Computed values

At the r²SCAN level, antimony-121 Mössbauer spectra of Ba2O6SbTl [Fm-3m] shows a Sb Mössbauer shift δ (w.r.t. InSb) of 8.04 mm/s and a Mössbauer quadrupole coupling of antimony of 0.00 mm/s. According to r²SCAN+rVV10, the 121Sb Mössbauer spectrum of CsRb2SbBr6 [P21/c] has a Sb Mössbauer shift δ (w.r.t. InSb) of -9.85 mm/s, a Mössbauer quadrupole coupling of antimony of 0.99 mm/s, an antimony electric field gradient (V_zz) of -2.26 ×10²¹ V/m² and an asymmetry parameter η of the Sb EFG tensor of 0.54. According to r²SCAN, antimony-121 Mössbauer spectra of As3P2SbY6 [C2/m] has a Sb Mössbauer shift δ (w.r.t. InSb) of 1.37 mm/s, a Mössbauer quadrupole coupling of antimony of 0.45 mm/s, an antimony electric field gradient (V_zz) of -1.02 ×10²¹ V/m² and an asymmetry parameter η of the Sb EFG tensor of 0.76. According to r²SCAN+rVV10, the 121Sb Mössbauer spectrum of Ba2AlSbAs [P21/m] has a Sb Mössbauer shift δ (w.r.t. InSb) of 0.64 mm/s, a Mössbauer quadrupole coupling of antimony of -6.16 mm/s, an antimony electric field gradient (V_zz) of 14.0 ×10²¹ V/m² and an asymmetry parameter η of the Sb EFG tensor of 0.50. At the r²SCAN level, antimony-121 Mössbauer spectra of Ni2SbSc5 [I4/mcm] shows a Sb Mössbauer shift δ (w.r.t. InSb) of 1.83 mm/s, a Mössbauer quadrupole coupling of antimony of -0.50 mm/s, an antimony electric field gradient (V_zz) of 1.15 ×10²¹ V/m² and an asymmetry parameter η of the Sb EFG tensor of 0.00. According to r²SCAN, antimony-121 Mössbauer spectra of MgRh4Sb2Y [R-3m] has a Sb Mössbauer shift δ (w.r.t. InSb) of 2.85 mm/s, a Mössbauer quadrupole coupling of antimony of -5.52 mm/s, an antimony electric field gradient (V_zz) of 12.6 ×10²¹ V/m² and an asymmetry parameter η of the Sb EFG tensor of 0.00. According to r²SCAN, antimony-121 Mössbauer spectra of Ag7InSb2Zn2 [Cmmm] has a Sb Mössbauer shift δ (w.r.t. InSb) of -1.00 mm/s, a Mössbauer quadrupole coupling of antimony of 1.28 mm/s, an antimony electric field gradient (V_zz) of -2.92 ×10²¹ V/m² and an asymmetry parameter η of the Sb EFG tensor of 0.01. At the r²SCAN+rVV10 level, antimony-121 Mössbauer spectra of Ag3La3Sb4 [I-43d] shows a Sb Mössbauer shift δ (w.r.t. InSb) of 0.69 mm/s, a Mössbauer quadrupole coupling of antimony of 7.69 mm/s, an antimony electric field gradient (V_zz) of -17.5 ×10²¹ V/m² and an asymmetry parameter η of the Sb EFG tensor of 0.00. At the r²SCAN level, antimony-121 Mössbauer spectra of AgCu4Sb [F-43m] shows a Sb Mössbauer shift δ (w.r.t. InSb) of -0.81 mm/s and a Mössbauer quadrupole coupling of antimony of 0.00 mm/s. According to r²SCAN, antimony-121 Mössbauer spectra of Ca2OSb2Sc2 [I4/mmm] has a Sb Mössbauer shift δ (w.r.t. InSb) of 1.91 mm/s, a Mössbauer quadrupole coupling of antimony of -1.38 mm/s, an antimony electric field gradient (V_zz) of 3.16 ×10²¹ V/m² and an asymmetry parameter η of the Sb EFG tensor of 0.14. According to r²SCAN+rVV10, the 121Sb Mössbauer spectrum of SbSe2 [Cmcm] has a Sb Mössbauer shift δ (w.r.t. InSb) of -6.30 mm/s, a Mössbauer quadrupole coupling of antimony of 1.31 mm/s, an antimony electric field gradient (V_zz) of -2.99 ×10²¹ V/m² and an asymmetry parameter η of the Sb EFG tensor of 0.85. According to r²SCAN, antimony-121 Mössbauer spectra of Ca2InO6Sb [P21/c] has a Sb Mössbauer shift δ (w.r.t. InSb) of 8.25 mm/s, a Mössbauer quadrupole coupling of antimony of 0.62 mm/s, an antimony electric field gradient (V_zz) of -1.41 ×10²¹ V/m² and an asymmetry parameter η of the Sb EFG tensor of 0.88. According to r²SCAN+rVV10, antimony-121 Mössbauer spectra of CaSbZr [I4/mmm] has a Sb Mössbauer shift δ (w.r.t. InSb) of 1.93 mm/s, a Mössbauer quadrupole coupling of antimony of -0.60 mm/s, an antimony electric field gradient (V_zz) of 1.36 ×10²¹ V/m² and an asymmetry parameter η of the Sb EFG tensor of 0.00. At the r²SCAN level, antimony-121 Mössbauer spectra of InS4Sb [Imma] shows a Sb Mössbauer shift δ (w.r.t. InSb) of 2.76 mm/s, a Mössbauer quadrupole coupling of antimony of 3.63 mm/s, an antimony electric field gradient (V_zz) of -8.29 ×10²¹ V/m² and an asymmetry parameter η of the Sb EFG tensor of 0.08. At the r²SCAN level, antimony-121 Mössbauer spectra of CrFeSb [F-43m] shows a Sb Mössbauer shift δ (w.r.t. InSb) of 2.07 mm/s and a Mössbauer quadrupole coupling of antimony of 0.00 mm/s.